formula & case & method & remark & result \\
\hline
a-InZnO (In:Zn = 1:1) & O atom (bonded to 3 In and 1 Zn; 3.59 Å from the defect) at an O vacancy (charge 0; the missing O was bonded to 3 In and 1 Zn; nearest metals Zn at 1.6 Å, In at 2.0 Å, In at 2.0 Å, In at 2.9 Å and In at 3.1 Å) & LAK on r2SCAN geometries & such values missed their lab check; a learned potential made the glass & quadrupole coupling C_Q of ¹⁷O 3.32 MHz \\
amorphous In-Ga-Zn-O (In:Ga:Zn = 10:1:1) & O atom (bonded to 2 In and 1 Zn; 3.16 Å from the defect) at interstitial H (charge -1; as H on metal; nearest metals In at 1.7 Å, Zn at 2.2 Å, Ga at 3.0 Å, In at 3.1 Å and In at 3.5 Å) & r2SCAN meta-GGA & such values missed their lab check; a learned potential made the glass; usually not the lowest form at this charge; includes a lasting rearrangement of the glass & quadrupole coupling C_Q of ¹⁷O 4.69 MHz; field-gradient asymmetry η 0.49 \\